Calculated properties

compound; symmetry; system; theory; remark; result
tetragonal Al6GaAs7; #119; neutral H interstitial (H_{i}), 28-atom host supercell; r²SCAN; -; maximum host-atom displacement 0.217 Å
rhombohedral GaMg3; #166; neutral Ga monovacancy (V_{Ga}) (site 2 of 2), in the magnesium-rich limit, using a cell of 32 atoms; LDA; doubtful: it includes the strain energy of another functional's geometry; defect formation energy 1.01 eV